First-principles data

[DFT (r2SCAN)] LaTiCo (space group P4/nmm) (remark: metallic, and in good metals electrons carry most of the heat): Pugh's ratio B/G = 3.24, vl = 4.18 km/s, transverse sound velocity = 1.95 km/s, average elastic wave velocity vm = 2.20 km/s, Debye temperature = 242 K, minimum lattice thermal conductivity = 0.62 W m⁻¹ K⁻¹